DFT results

According to r2SCAN+rVV10, the reaction OH* + BuSH → SBu* + H2O (BuSH = butanethiol) on TiN(111) surface with a full O monolayer at bulk-continuation N sites, one in three O present as O-H (0.93 nm² periodic slab model) (remark: not checked against measurements) has a reaction energy (from the separated reactants to the separated products) of 0.30 eV.